DFT results

According to r2SCAN meta-GGA, Mo_Si at the 60° perfect dislocation in cubic Si [Fd$\bar{3}$m, no. 227] (Burgers vector 1/2⟨110⟩, line along ⟨110⟩, glide plane (111), core structure: glide set, with a 5/7 ring and its core atoms paired along the line, one defect per 15.4 Å of line) (remark: this method missed its lab check) has a binding energy to the dislocation (positive if they attract, Fermi level 0.21 eV above the valence band) of 1.07 eV and a binding energy to the dislocation (positive if they attract, Fermi level 0.34 eV above the valence band) of 0.98 eV.
At the HSE06 on r2SCAN geometries level, substitutional P on the Si site at the C-core 90° Shockley partial in cubic SiC [F$\bar{4}$3m, no. 216] (Burgers vector 1/6⟨112⟩, line along ⟨110⟩, glide plane (111), core structure: glide set, with the double-period reconstruction, one defect per 12.3 Å of line) (remark: the same calculation in r2SCAN missed its lab check in Si) shows a binding energy to the dislocation (positive if they attract, Fermi level 0.55 eV above the valence band) of 0.30 eV and a binding energy to the dislocation (positive if they attract, Fermi level 2.23 eV above the valence band) of 0.30 eV.
At the HSE06 on r2SCAN geometries level, phosphorus on the gallium sublattice at the Ga-core 30° Shockley partial dislocation in cubic GaAs [F$\bar{4}$3m, no. 216] (Burgers vector 1/6⟨112⟩, line along ⟨110⟩, glide plane (111), core structure: glide set, with its core atoms paired along the line, one defect per 16.0 Å of line) (remark: the same calculation in r2SCAN missed its lab check in Si; includes the potential of a charged line, which depends on the cell) shows a binding energy to the dislocation (positive if they attract, charge +2) of 1.68 eV and a binding energy to the dislocation (positive if they attract, charge +1) of 1.52 eV.